Crystal & Symmetry & Method & Reflectance (450 nm) [%] & Reflectance (550 nm) [%] & Reflectance (633 nm) [%] & Reflectance (650 nm) [%] \\
\hline
SrPd12 & I4/mmm & r2SCAN meta-GGA & 58 & 61 & 62 & 63 \\
Sc2Ga9Al & P4/mmm & r2SCAN meta-GGA & 77 & 79 & 78 & 79 \\
Sc3RuCu2 & P4/mmm & r2SCAN meta-GGA & 40 & 46 & 47 & 48 \\
monoclinic Sc-Mg-Zn compound ScMgZn₁₁ & No. 12 & r2SCAN meta-GGA & 69 & 68 & 66 & 65 \\